At the DFT-PBEsol level, Mn on the Cr site (MnCr) in hexagonal LaCrGe₃ (P6₃/mmc, hexagonal) (25% Mn) shows a density of states within about 0.4 eV of the Fermi level of 0.460 states/eV per atom, a spin polarisation near the Fermi level of -8.35 %, a net spin moment of the cell of 4.701 μB and a largest spin moment on one atom of 1.436 μB.
At the DFT (LDA) level, a neutral N-site vacancy (VN) (site 1 of 5) in rhombohedral HfZr₃TiN₅ (R3m, rhombohedral) (40-atom cell) shows a density of states within about 0.4 eV of the Fermi level of 0.335 states/eV per atom.
According to r²SCAN+D3(BJ), neutral interstitial H (Hᵢ) in trigonal NiTeSe (P3m1, trigonal) (27-atom cell) has a density of states within about 0.4 eV of the Fermi level of 0.442 states/eV per atom.
At the DFT (LDA) level, Sn on the Ga site (SnGa) in tetragonal InGaBi₂ (P-4m2, tetragonal) (12.5% Sn) (remark: doubtful: the k-mesh, or the interpolation on it, may be too coarse) shows a density of states within about 0.4 eV of the Fermi level of 0.367 states/eV per atom.
At the DFT-PBE level, cubic RuSi₂ (Fm-3m, cubic) shows a density of states within about 0.4 eV of the Fermi level of 0.630 states/eV per atom and a highest zone-centre vibration of the computed cell of 286.0 cm⁻¹.
According to DFT (LDA), Cd on the Cu site (CdCu) in hexagonal SrCuP (P6₃/mmc, hexagonal) (25% Cd) has a density of states within about 0.4 eV of the Fermi level of 0.269 states/eV per atom.
At the revPBE level, orthorhombic TaTi₃Si₄ (Pmmm, orthorhombic) shows a density of states within about 0.4 eV of the Fermi level of 0.603 states/eV per atom.
According to DFT-PBEsol, cubic LiAg₂Zn (Fm-3m, cubic) (remark: doubtful: the k-mesh, or the interpolation on it, may be too coarse) has a density of states within about 0.4 eV of the Fermi level of 0.318 states/eV per atom.